{"formula": "an O vacancy near the interface of amorphous HfO2 on amorphous In3GaZn2O8", "case": "0.5 Å into the amorphous In3GaZn2O8 from interface 2, total charge 0, reaction: the O vacancy + H2 → 2 H on its cations", "xc": "RPBE", "remark": "one path at one site in one model; may include a change elsewhere in the stack; not checked against measurements", "energy of the transition state with respect to the neutral site plus free H2 [eV]": 2.19, "final-state energy relative to the isolated neutral site and gas-phase H2 [eV]": 1.43}
{"formula": "regular Al-O bond near the interface of amorphous Al2O3 on β-Ga2O3(-201)", "case": "1.7 Å into the amorphous Al2O3 from interface 1, total charge 0, reaction: among the atoms of Al-O + H2, a step that breaks Al-O and forms Al-H", "xc": "r2SCAN meta-GGA", "remark": "one path at one site in one model; a more direct path may be much lower; an end point may not be fully relaxed; not checked against measurements", "energy of the transition state with respect to the neutral site plus free H2 [eV]": 2.56}
{"formula": "oxygen vacancy near the a-SiO2/a-InGaZnO4 interface (model 2)", "case": "2.1 Å into the amorphous InGaZnO4 from interface 2, total charge 0, reaction: the O vacancy + H2 → 2 H on its cations", "xc": "HISS", "remark": "one path at one site in one model; the H2 is bound to the site; not checked against measurements", "energy of the transition state with respect to the neutral site plus free H2 [eV]": 1.33, "final-state energy relative to the isolated neutral site and gas-phase H2 [eV]": -0.26}
{"formula": "near-interface oxygen vacancy in a-HfO2/a-InGa3Zn2O8", "case": "1.0 Å into the amorphous HfO2 from interface 1, total charge 0, reaction: the O vacancy + H2 → 2 H on its cations", "xc": "r2SCAN meta-GGA", "remark": "one path at one site in one model; the H2 is bound to the site; not checked against measurements", "energy of the transition state with respect to the neutral site plus free H2 [eV]": 0.06, "final-state energy relative to the isolated neutral site and gas-phase H2 [eV]": -1.50}
{"formula": "near-interface oxygen vacancy in a-Al2O3/a-InGaZnO4", "case": "2.4 Å into the amorphous InGaZnO4 from interface 1, total charge 0, reaction: the O vacancy + H2 → 2 H on its cations", "xc": "r2SCAN meta-GGA", "remark": "one path at one site in one model; the H2 is bound to the site; may include a change elsewhere in the stack; not checked against measurements", "energy of the transition state with respect to the neutral site plus free H2 [eV]": 1.04, "final-state energy relative to the isolated neutral site and gas-phase H2 [eV]": -0.47}
{"formula": "V_O near the SiO2/Si0.75Ge0.25(001) interface, Si0.75Ge0.25 strained to Si", "case": "0.9 Å into the Si0.75Ge0.25 from interface 1, total charge 0, reaction: Si-Si + H2 → Si-H + H-Si", "xc": "HISS", "remark": "one path at one site in one model; not checked against measurements", "energy of the transition state with respect to the neutral site plus free H2 [eV]": 1.70, "final-state energy relative to the isolated neutral site and gas-phase H2 [eV]": -0.62}
{"formula": "near-interface oxygen vacancy in a-ZrO2/a-Al2O3", "case": "0.1 Å into the amorphous Al2O3 from interface 1, total charge 0, reaction: the O vacancy + H2 → 2 H on its cations", "xc": "r2SCAN meta-GGA", "remark": "one path at one site in one model; the H2 is bound to the site; a doubtful saddle; no saddle lies above both ends; not checked against measurements", "energy of the transition state with respect to the neutral site plus free H2 [eV]": 0.71}
{"formula": "regular As-As bond near the Al2O3/As-terminated In0.5Ga0.5As(001) interface", "case": "1.2 Å into the In0.5Ga0.5As from interface 2, the lower As-terminated (001) face of In0.5Ga0.5As against Al2O3, total charge 0, reaction: As-As + H2 → As-H + H-As", "xc": "HSE06 hybrid DFT", "remark": "one path at one site in one model; a higher saddle may be missing; more than one step, with one saddle converged; not checked against measurements", "energy of the transition state with respect to the neutral site plus free H2 [eV]": 1.02}